With DFT-r2SCAN, we obtain for Al2ZnS4 in I-4, No. 82 an electrons' distance to the next band at their edge of 0.11 eV, a holes' least distance to the next band, among the states near their edge of 0.00 eV, a hole mass in the lightest direction of 1.89 mₑ, a hole mass in the heaviest direction of 2.13 mₑ, a distance from the holes' edge to the other spin's of 0.00 eV and a holes' distance to the next band at their edge of 0.31 eV.
With r2SCAN+rVV10, we obtain for ScSbO4 in P-42_1m, No. 113 an electrons' distance to the next band at their edge of 1.32 eV, a holes' least distance to the next band, among the states near their edge of 0.52 eV, a hole mass in the lightest direction of 1.77 mₑ, a hole mass in the heaviest direction of 1.81 mₑ, a distance from the holes' edge to the other spin's of 0.00 eV and a holes' distance to the next band at their edge of 0.59 eV.
With r2SCAN+rVV10, we obtain for TlSc3B4O12 in R32, No. 155 an electrons' distance to the next band at their edge of 3.78 eV, a holes' least distance to the next band, among the states near their edge of 0.13 eV, a hole mass in the lightest direction of 4.95 mₑ, a hole mass in the heaviest direction of 7.03 mₑ, a distance from the holes' edge to the other spin's of 0.00 eV and a holes' distance to the next band at their edge of 0.22 eV.
With DFT-r2SCAN, we obtain for Ga2HgSe2 in R-3m, No. 166 an electrons' distance to the next band at their edge of 1.46 eV, a holes' least distance to the next band, among the states near their edge of 1.12 eV, a hole mass in the lightest direction of 0.13 mₑ, a hole mass in the heaviest direction of 2.41 mₑ, a distance from the holes' edge to the other spin's of 0.00 eV and a holes' distance to the next band at their edge of 1.22 eV.
Calculations on PrLuO3 in Pnma with r2SCAN+rVV10 yield an electrons' distance to the next band at their edge of 0.00 eV, a holes' least distance to the next band, among the states near their edge of 0.00 eV, a hole mass in the lightest direction of 1.67 mₑ, a hole mass in the heaviest direction of 2.89 mₑ, a distance from the holes' edge to the other spin's of 0.00 eV and a holes' distance to the next band at their edge of 0.02 eV.
Calculations on Ge7SiO16 in Cmmm with r2SCAN+rVV10 yield an electrons' distance to the next band at their edge of 2.27 eV, a holes' least distance to the next band, among the states near their edge of 0.21 eV, a hole mass in the lightest direction of 1.27 mₑ, a hole mass in the heaviest direction of 3.13 mₑ, a distance from the holes' edge to the other spin's of 0.00 eV and a holes' distance to the next band at their edge of 0.66 eV.
Calculations on InLa3O6 in Cmc2_1, No. 36 with r2SCAN+rVV10 yield an electrons' distance to the next band at their edge of 1.35 eV, a holes' least distance to the next band, among the states near their edge of 0.00 eV, a hole mass in the lightest direction of 2.16 mₑ, a hole mass in the heaviest direction of 16.06 mₑ, a distance from the holes' edge to the other spin's of 0.00 eV and a holes' distance to the next band at their edge of 0.11 eV.
Calculations on GaHg3F6 in R-3m, No. 166 with r2SCAN+rVV10 yield an electrons' distance to the next band at their edge of 0.47 eV, a holes' least distance to the next band, among the states near their edge of 0.07 eV, a hole mass in the lightest direction of 1.31 mₑ, a hole mass in the heaviest direction of 7.43 mₑ, a distance from the holes' edge to the other spin's of 0.00 eV and a holes' distance to the next band at their edge of 0.74 eV.
Calculations on clinopyroxene MgGeO3 in C2/c with r2SCAN+rVV10 yield an electrons' distance to the next band at their edge of 2.23 eV, a holes' least distance to the next band, among the states near their edge of 0.44 eV, a hole mass in the lightest direction of 0.91 mₑ, a hole mass in the heaviest direction of 7.49 mₑ, a distance from the holes' edge to the other spin's of 0.00 eV and a holes' distance to the next band at their edge of 0.60 eV.
With r2SCAN+rVV10, we obtain for Zn10CdMg9O20 in Pm, No. 6 an electrons' distance to the next band at their edge of 1.31 eV, a holes' least distance to the next band, among the states near their edge of 0.00 eV, a hole mass in the lightest direction of 2.21 mₑ, a hole mass in the heaviest direction of 13.65 mₑ, a distance from the holes' edge to the other spin's of 0.00 eV and a holes' distance to the next band at their edge of 0.06 eV.
Calculations on Mg7Br12 in R-3, No. 148 with r2SCAN+rVV10 yield an electrons' distance to the next band at their edge of 0.37 eV, a holes' least distance to the next band, among the states near their edge of 2.14 eV, a hole mass in the lightest direction of 2.55 mₑ, a hole mass in the heaviest direction of 8.90 mₑ, a distance from the holes' edge to the other spin's of 0.00 eV and a holes' distance to the next band at their edge of 2.40 eV.
With DFT-r2SCAN, we obtain for Al3Be2Zn2Li3S10 in I-42d, No. 122 an electrons' distance to the next band at their edge of 0.29 eV, a holes' least distance to the next band, among the states near their edge of 0.00 eV, a hole mass in the lightest direction of 1.40 mₑ, a hole mass in the heaviest direction of 1.42 mₑ, a distance from the holes' edge to the other spin's of 0.00 eV and a holes' distance to the next band at their edge of 0.08 eV.
With r2SCAN+rVV10, we obtain for mullite-type Ga4Bi2O9 an electrons' distance to the next band at their edge of 1.13 eV, a holes' least distance to the next band, among the states near their edge of 0.00 eV, a hole mass in the lightest direction of 1.86 mₑ, a hole mass in the heaviest direction of 16.81 mₑ, a distance from the holes' edge to the other spin's of 0.00 eV and a holes' distance to the next band at their edge of 0.07 eV.
With DFT-r2SCAN, we obtain for BeSiO3 in Ibam, No. 72 an electrons' distance to the next band at their edge of 2.81 eV, a holes' least distance to the next band, among the states near their edge of 0.52 eV, a hole mass in the lightest direction of 1.40 mₑ, a hole mass in the heaviest direction of 3.53 mₑ, a distance from the holes' edge to the other spin's of 0.00 eV and a holes' distance to the next band at their edge of 0.71 eV.
Calculations on GaNH2F2 in P2_12_12_1, No. 19 with DFT-r2SCAN yield an electrons' distance to the next band at their edge of 2.41 eV, a holes' least distance to the next band, among the states near their edge of 0.12 eV, a hole mass in the lightest direction of 1.11 mₑ, a hole mass in the heaviest direction of 3.87 mₑ, a distance from the holes' edge to the other spin's of 0.00 eV and a holes' distance to the next band at their edge of 0.34 eV.
Calculations on Ca4MgSn5F30 in P-1 with DFT-r2SCAN yield an electrons' distance to the next band at their edge of 1.07 eV, a holes' least distance to the next band, among the states near their edge of 0.00 eV, a hole mass in the lightest direction of 12.55 mₑ, a distance from the holes' edge to the other spin's of 0.00 eV and a holes' distance to the next band at their edge of 0.02 eV.
Calculations on KNaAg4V2O8 in P-1 with r2SCAN+rVV10 yield an electrons' distance to the next band at their edge of 0.90 eV, a holes' least distance to the next band, among the states near their edge of 0.50 eV, a hole mass in the lightest direction of 0.96 mₑ, a hole mass in the heaviest direction of 3.20 mₑ, a distance from the holes' edge to the other spin's of 0.00 eV and a holes' distance to the next band at their edge of 0.73 eV.
With DFT-r2SCAN, we obtain for SnAu2SrSe4 in I222, No. 23 an electrons' distance to the next band at their edge of 1.39 eV, a holes' least distance to the next band, among the states near their edge of 0.92 eV, a hole mass in the lightest direction of 0.36 mₑ, a hole mass in the heaviest direction of 2.21 mₑ, a distance from the holes' edge to the other spin's of 0.00 eV and a holes' distance to the next band at their edge of 1.02 eV.
Calculations on GeSi2O6 in C2/c, No. 15 with r2SCAN+rVV10 yield an electrons' distance to the next band at their edge of 2.19 eV, a holes' least distance to the next band, among the states near their edge of 0.22 eV, a hole mass in the lightest direction of 1.72 mₑ, a hole mass in the heaviest direction of 4.56 mₑ, a distance from the holes' edge to the other spin's of 0.00 eV and a holes' distance to the next band at their edge of 0.42 eV.
With DFT-r2SCAN, we obtain for BeAg2SiSe4 in I-4, No. 82 an electrons' distance to the next band at their edge of 0.71 eV, a holes' least distance to the next band, among the states near their edge of 0.24 eV, a hole mass in the lightest direction of 0.96 mₑ, a hole mass in the heaviest direction of 1.39 mₑ, a distance from the holes' edge to the other spin's of 0.00 eV and a holes' distance to the next band at their edge of 0.30 eV.
With r2SCAN+rVV10, we obtain for Al2HgO4 in Fd-3m, No. 227 an electrons' distance to the next band at their edge of 3.06 eV, a holes' least distance to the next band, among the states near their edge of 0.00 eV, a hole mass in the lightest direction of 1.15 mₑ, a hole mass in the heaviest direction of 1.15 mₑ, a distance from the holes' edge to the other spin's of 0.00 eV and a holes' distance to the next band at their edge of 0.00 eV.
With r2SCAN+rVV10, we obtain for CdBe6H12 in R-3, No. 148 an electrons' distance to the next band at their edge of 1.08 eV, a hole mass in the lightest direction of 1.50 mₑ, a hole mass in the heaviest direction of 1.98 mₑ and a distance from the holes' edge to the other spin's of 0.00 eV.
Calculations on K2Bi(BO3)(CO3) in R-3m with r2SCAN+rVV10 yield an electrons' distance to the next band at their edge of 0.59 eV, a holes' least distance to the next band, among the states near their edge of 0.07 eV, a hole mass in the lightest direction of 1.63 mₑ, a distance from the holes' edge to the other spin's of 0.00 eV and a holes' distance to the next band at their edge of 0.08 eV.
Calculations on Lu2Pr2BaO7 in Cmc2_1, No. 36 with r2SCAN+rVV10 yield an electrons' distance to the next band at their edge of 0.17 eV, a holes' least distance to the next band, among the states near their edge of 0.00 eV, a hole mass in the lightest direction of 0.78 mₑ, a hole mass in the heaviest direction of 35.9 mₑ, a distance from the holes' edge to the other spin's of 0.00 eV and a holes' distance to the next band at their edge of 0.06 eV.